{"compound": "Rb₂KPa₃S₈", "space_group": "No. 160", "method": "DFT-HSE06", "calculated E_gap [eV]": 0.29}
{"compound": "YAuS₂", "space_group": "No. 62", "system": "197Au Mössbauer spectroscopy", "method": "DFT-r2SCAN", "ΔE_Q(Au) [mm/s]": -5.32, "electric field gradient V_zz at Au [×10²¹ V/m²]": -50.0, "gold electric field gradient (EFG) asymmetry parameter": 0.12}
{"compound": "Ba2TiSi2O8", "space_group": "P4bm", "system": "Al on Ti's site", "method": "r²SCAN with HSE06 band edges", "number of unpaired spins in charge state +1": 0.00}
{"compound": "La₂Cu₃AuAl₄", "space_group": "No. 115", "method": "DFT-r2SCAN", "electric field gradient V_zz at Au [×10²¹ V/m²]": -12.2, "gold electric field gradient (EFG) asymmetry parameter": 0.00}
{"compound": "LaYCu₂O₂Te₂", "space_group": "No. 99", "method": "r²SCAN + spin-orbit coupling", "intrinsic σ/τ at 600 K [×10¹⁸ per Ω m s]": 1.8e-05}
{"compound": "HfZrMnRu", "space_group": "No. 99", "method": "r²SCAN + spin-orbit coupling", "μ_orb of Hf (spins ∥ c) [Bohr magnetons]": -0.040, "μ_orb of Zr (spins ∥ c) [Bohr magnetons]": -0.009, "orbital moment per Hf atom (M ∥ a) [Bohr magnetons]": -0.041, "orbital moment per Zr atom (M ∥ a) [Bohr magnetons]": -0.023}
{"compound": "orthorhombic BiVO₄ (010)/AlInN₂ (010) [wurtzite (10-10)] interface", "method": "r²SCAN+rVV10 with HSE06 band edges", "remark": "this method missed its lab check", "conduction band offset ΔE_c (positive if lower in AlInN₂) [eV]": -0.62}
{"compound": "PdAg₄Au₄", "space_group": "No. 139", "method": "DFT-r2SCAN", "electric field gradient V_zz at Au [×10²¹ V/m²]": 5.05, "gold electric field gradient (EFG) asymmetry parameter": 0.79, "absolute value of the nuclear quadrupole coupling constant of gold [MHz]": 66.9, "highest Au NQR frequency [MHz]": 36.7}